Computed values

| Crystal | Space group | Case | Functional | Remark | Smallest-magnitude principal value of the ²⁷Al hyperfine tensor [MHz] | Intermediate-magnitude principal value of the ²⁷Al hyperfine tensor [MHz] | Principal ²⁷Al hyperfine coupling of largest magnitude [MHz] |
|---|---|---|---|---|---|---|---|
| corundum (Al₂O₃) | - | silicon–yttrium complex (Si_Al–Y_Al), charge 0, spin 1/2, about C3 symmetry, nucleus: Al with 6 O at 1.83 to 2.01 Å, 3.39 Å from the atom with the most spin, mean of 3 alike | HSE06 hybrid DFT | this charge is never the stable one; the isotropic part lacks core polarization | 5.91 | 6.03 | 7.82 |
| wurtzite AlN | P63mc | C on N's site next to Mg on Al's site, charge +1, spin 1/2, about C1 symmetry, nucleus: Al with 4 N at 1.87 to 1.99 Å, 3.0 Å from the atom with the most spin | HSE06 hybrid DFT | this charge is never the stable one; the isotropic part lacks core polarization | 21.7 | 22.4 | 29.9 |
| diamond-cubic Ge | Fd3̄m, No. 227 | aluminum–sulfur complex (Al_Ge–S_Ge), at the measured lattice, charge 0, spin 1/2, about C3v symmetry, nucleus: Al with 1 S at 2.41 Å and 3 Ge at 2.46 Å, part of the defect, 3.95 Å from the atom with the most spin | HSE06 hybrid DFT | the cell is far too small for this state; sensitive to the k-mesh; the isotropic part lacks core polarization | -0.41 | -0.41 | 2.84 |
| h-BN | P6₃/mmc, No. 194 | aluminum–beryllium complex (Al_B–Be_B), at the measured lattice, charge 0, spin 1/2, about C1 symmetry, nucleus: Al with 4 N at 1.75 to 2.03 Å, part of the defect, 1.79 Å from the atom with the most spin | HSE06 hybrid DFT | the isotropic part lacks core polarization | -25.6 | -39.8 | -40.6 |
| antiferrodistortive SrTiO₃ | - | aluminum–hydrogen complex (Al_Ti–Hᵢ), charge +1, spin 1/2, about C1 symmetry, nucleus: Al with 6 O at 1.85 to 2.06 Å and 1 H at 2.06 Å, part of the defect, 1.89 Å from the atom with the most spin | HSE06 hybrid DFT | some of the distortion may be the host's own; the isotropic part lacks core polarization | -25.3 | -25.9 | -27.2 |